Calculated properties

MACE-MPA-0 (machine-learned potential) run on tetragonal TiSrO₃ in I4/mcm, no. 140, point defect As_O (6-fold site), 1 in 24 finished: substitution energy = 8.22 eV
PET-OMat-S (machine-learned potential) run on LaPt4Al3 in R-3m, Zn substituting for Al (8-fold site), 1 in 21 finished: substitution energy = 1.02 eV
r2SCAN run on Ga₂In₅AsSb₆ in Cm, no. 8, point defect Al_Ga (next to 1 As and 3 Sb), 1 in 6 finished: substitution energy = -0.16 eV
PBEsol run on Zr₄CN₃ in P4/mmm, no. 123, point defect B_C, 1 in 4 finished: substitution energy = 0.86 eV
TM run on AgTaHf in P4/nmm, no. 129, point defect Mo_Ta, 1 in 8 (remark: doubtful: it includes the strain energy of another functional's geometry) finished: substitution energy = -0.25 eV
r2SCAN run on α-SnS in Pnma, Ni substituting for Sn, 1 in 16 finished: substitution energy = 1.03 eV
r²SCAN+D3(BJ)-ATM+SOC run on Al₂Pd in Fm3̄m, no. 225, point defect Pt_Al, 1 in 32 (remark: doubtful) finished: substitution energy = 0.71 eV
vdW-DF3-opt2 run on GaTa₂C MAX phase, point defect Al_Ta, 1 in 16 (remark: doubtful: it includes the strain energy of another functional's geometry) finished: substitution energy = 1.72 eV
r²SCAN+D3(BJ)-ATM run on HgLiFrSe₂ in I4̄m2, no. 119, point defect Cl_Se, 1 in 10 finished: substitution energy = -0.16 eV
r²SCAN+SOC run on Zr₃Hf₄C₃N₄ in Cm, no. 8, point defect P_C (site 2 of 3), 1 in 9 (remark: doubtful: it includes the strain energy of another functional's geometry) finished: substitution energy = 1.38 eV
PET-OMAD-S+D3(BJ) (machine-learned potential) run on chalcopyrite InAgTe₂, point defect Lu_Ag, 1 in 8 finished: substitution energy = -0.74 eV
HSE06 run on Ni₄Co₅Rh in P1, no. 1, point defect Cu_Ni (site 2 of 4), 1 in 12 (remark: doubtful: the cell isn't fully relaxed) finished: substitution energy = 0.36 eV
MS-B86bl run on Cu₄HfMg in F4̄3m, no. 216, point defect Pt_Cu, 1 in 16 (remark: doubtful: it includes the strain energy of another functional's geometry) finished: substitution energy = -1.45 eV
PBEsol run on ordered In₀.₇₅Ga₀.₂₅As in Pmm2, no. 25, point defect Pb_In (site 2 of 2), 1 in 12 finished: substitution energy = 1.14 eV
PBEsol run on ordered PbS₀.₅Se₀.₂₅Te₀.₂₅ in Pmm2, no. 25, point defect I_Te, 1 in 4 (remark: doubtful) finished: substitution energy = -0.35 eV
HSE06 run on InScTe₂ in R3m, no. 160, point defect As_Te (site 1 of 2), 1 in 14 finished: substitution energy = 0.96 eV
PBEsol run on orthorhombic CuSrO₂, point defect Ru_Cu, 1 in 8 (remark: doubtful) finished: substitution energy = 1.28 eV
HSE06 run on ordered In₀.₅Ga₀.₅As₀.₅Sb₀.₅ in P222₁, no. 17, point defect Se_Sb, 1 in 8 (remark: doubtful: it includes the strain energy of another functional's geometry) finished: substitution energy = -0.18 eV
r2SCAN run on TiRu₂PbO₆ in R3, no. 146, point defect Sn_Pb, 1 in 4 finished: substitution energy = -0.34 eV
optB88-vdW run on AlCu₄Ti₃ in Pmm2, no. 25, point defect Zn_Al, 1 in 4 (remark: doubtful: it includes the strain energy of another functional's geometry) finished: substitution energy = 0.62 eV
PET-OMat-S (machine-learned potential) run on ZnO₂ in Pa3̄, no. 205, point defect Ga_Zn, 1 in 16 finished: substitution energy = -0.80 eV
r2SCAN run on NpNa₅O₆ in C2/m, no. 12, point defect K_Na (site 3 of 3), 1 in 15 finished: substitution energy = 0.76 eV
HSE06 run on Ta₂Bi₄O₁₁ in P1̄, no. 2, point defect Zr_Ta (site 1 of 2), 1 in 4 finished: substitution energy = 0.85 eV
r²SCAN+rVV10 run on IrTaSi in Pnma, no. 62, point defect Mn_Ta, 1 in 8 finished: substitution energy = 1.15 eV
OFR2 run on Ti₄LaBa₃O₁₂ in P4/mmm, no. 123, point defect Hf_Ba (site 2 of 3), 1 in 6 (remark: doubtful: it includes the strain energy of another functional's geometry) finished: substitution energy = 2.58 eV
r2SCAN run on ordered K₀.₅Na₀.₅LiS in P4mm, no. 99, point defect Sr_K, 1 in 4 finished: substitution energy = 0.71 eV
PET-OMAD-S (machine-learned potential) run on Au₂RhSc in P4/mmm, no. 123, point defect Mg_Sc, 1 in 8 finished: substitution energy = 1.16 eV
HSE06 run on cubic perovskite ZrBaO₃, point defect Ce_Zr, 1 in 7 finished: substitution energy = 0.78 eV
PBEsol run on Ni₂PdCoTe₆ in R3, no. 146, point defect Cu_Ni (next to 1 Pd and 6 Te), 1 in 6 finished: substitution energy = 0.55 eV
r²SCAN+rVV10 run on GaS in R3̄m, no. 166, point defect I_S, 1 in 14 finished: substitution energy = 2.49 eV
rVV10 run on 2H-WTe₂, point defect Zn_W, 1 in 8 (remark: doubtful) finished: substitution energy = 1.99 eV
r2SCAN run on Cu₂Ni₃Y in P6/mmm, no. 191, point defect Co_Cu, 1 in 12 finished: substitution energy = 0.39 eV